First-principles data

the gas-phase reaction InMe2(GeH3) → InMe2 + GeH3 by r2SCAN-D4//PBE0-D3(BJ) (remark: not checked against measurements) → bond dissociation enthalpy at 298 K 239.0 kJ/mol
gas-phase reaction SeHI → SeH + I by CCSD(T)//PBE0-D3(BJ) (remark: spin-orbit coupling is treated only roughly) → bond dissociation enthalpy at 298 K 164.6 kJ/mol
gas-phase reaction ZrBr(NMe2)3 → Zr(NMe2)3 + Br by ωB97M(2)//PBE0-D3(BJ) (remark: not checked against measurements) → bond dissociation enthalpy at 298 K 467.9 kJ/mol
gas-phase reaction BiCl2(NEtMe) → BiCl2 + NEtMe by ωB97M(2)//PBE0-D3(BJ) (remark: not checked against measurements) → bond dissociation enthalpy at 298 K 196.8 kJ/mol
gas-phase reaction Ag(hfac)(SMe2) → Ag(hfac) + Me2S, hfac: hexafluoroacetylacetonato by ωB97M-V//PBE0-D3(BJ) (remark: not checked against measurements) → bond dissociation enthalpy at 298 K 110.6 kJ/mol, Gibbs energy of reaction at 298 K and 1 bar 64 kJ/mol, Gibbs energy of reaction at 500 K and 1 bar 29 kJ/mol, Gibbs energy of reaction at 700 K and 1 bar -6 kJ/mol
gas-phase reaction SOCl2 → SOCl + Cl by ωB97M-V//PBE0-D3(BJ) (remark: not checked against measurements) → bond dissociation enthalpy at 298 K 213.4 kJ/mol, Gibbs energy of reaction at 298 K and 1 bar 173 kJ/mol, Gibbs energy of reaction at 500 K and 1 bar 145 kJ/mol, Gibbs energy of reaction at 700 K and 1 bar 118 kJ/mol
gas-phase reaction GeMe3(GeH3) → GeMe3 + GeH3 by r2SCAN-D4//PBE0-D3(BJ) → bond dissociation enthalpy at 298 K 279.8 kJ/mol
gas-phase reaction SiMe2(OH)2 → SiMe2(OH) + OH by CCSD(T)//PBE0-D3(BJ) (remark: not checked against measurements) → bond dissociation enthalpy at 298 K 561.9 kJ/mol
gas-phase reaction B(NHMe)3 → B(NHMe)2 + NHMe by r2SCAN-D4//PBE0-D3(BJ) (remark: not checked against measurements) → bond dissociation enthalpy at 298 K 455.6 kJ/mol
gas-phase reaction PbCl3 → PbCl2 + Cl by ωB97M-V//PBE0-D3(BJ) → bond dissociation enthalpy at 298 K 105.1 kJ/mol, Gibbs energy of reaction at 298 K and 1 bar 70 kJ/mol, Gibbs energy of reaction at 500 K and 1 bar 44 kJ/mol, Gibbs energy of reaction at 700 K and 1 bar 18 kJ/mol
gas-phase reaction Mo(OtBu)6 → Mo(OtBu)5 + OtBu by ωB97M-V//PBE0-D3(BJ) (remark: not checked against measurements) → bond dissociation enthalpy at 298 K 181.8 kJ/mol, Gibbs energy of reaction at 298 K and 1 bar 115 kJ/mol, Gibbs energy of reaction at 500 K and 1 bar 70 kJ/mol, Gibbs energy of reaction at 700 K and 1 bar 25 kJ/mol
gas-phase reaction SiH2(NMe2)2 → SiH2(NMe2) + NMe2 by r2SCAN-D4//PBE0-D3(BJ) (remark: not checked against measurements) → bond dissociation enthalpy at 298 K 350.3 kJ/mol
the gas-phase reaction SiCl3(NH2) → SiCl2(NH2) + Cl by CCSD(T)//PBE0-D3(BJ) → bond dissociation enthalpy at 298 K 460.1 kJ/mol
the gas-phase reaction CuCl(PEt3) → CuCl + PEt3 by PBE0-D3(BJ) (remark: this method missed its lab check) → bond dissociation enthalpy at 298 K 232.7 kJ/mol, reaction entropy at 298 K and 1 bar 155 J/(mol K)
gas-phase reaction GaCp → Ga + Cp by ωB97M(2)//PBE0-D3(BJ) (remark: not checked against measurements) → bond dissociation enthalpy at 298 K 364.5 kJ/mol
gas-phase reaction Sn(OMe)2 → Sn(OMe) + OMe by PBE0-D3(BJ) (remark: not checked against measurements) → bond dissociation enthalpy at 298 K 322.8 kJ/mol, reaction entropy at 298 K and 1 bar 159 J/(mol K)
gas-phase reaction CoCp(CO)(NCMe) → CoCp(CO) + MeCN, NCMe: acetonitrile by PBE0-D3(BJ) (remark: this method missed its lab check; a ground state's spin is unsure) → bond dissociation enthalpy at 298 K 44.8 kJ/mol, reaction entropy at 298 K and 1 bar 153 J/(mol K)
the gas-phase reaction GaF(OH)2 → Ga(OH)2 + F by CCSD(T)//PBE0-D3(BJ) (remark: not checked against measurements) → bond dissociation enthalpy at 298 K 525.6 kJ/mol
gas-phase reaction AgCl(N2) → AgCl + N2 by CCSD(T)//PBE0-D3(BJ) (remark: not checked against measurements) → bond dissociation enthalpy at 298 K 52.6 kJ/mol
the gas-phase reaction InBr3(NH2Me) → InBr3 + MeNH2 by ωB97M(2)//PBE0-D3(BJ) (remark: this method missed its lab check) → bond dissociation enthalpy at 298 K 130.9 kJ/mol
gas-phase reaction Sn(OSiMe3)4 → Sn(OSiMe3)3 + OSiMe3 by ωB97M-V//PBE0-D3(BJ) (remark: not checked against measurements) → bond dissociation enthalpy at 298 K 399.5 kJ/mol, Gibbs energy of reaction at 298 K and 1 bar 341 kJ/mol, Gibbs energy of reaction at 500 K and 1 bar 299 kJ/mol, Gibbs energy of reaction at 700 K and 1 bar 257 kJ/mol
gas-phase reaction Os(CO)5 → Os(CO)4 + CO by r2SCAN-D4//PBE0-D3(BJ) (remark: this method missed its lab check) → bond dissociation enthalpy at 298 K 195.9 kJ/mol
gas-phase reaction ZnMe(hfac) → ZnMe + hfac, hfac: hexafluoroacetylacetonato by PBE0-D3(BJ) (remark: not checked against measurements) → bond dissociation enthalpy at 298 K 423.4 kJ/mol, reaction entropy at 298 K and 1 bar 179 J/(mol K)
gas-phase reaction LaCp2I → LaCp2 + I by ωB97M(2)//PBE0-D3(BJ) (remark: not checked against measurements) → bond dissociation enthalpy at 298 K 396.3 kJ/mol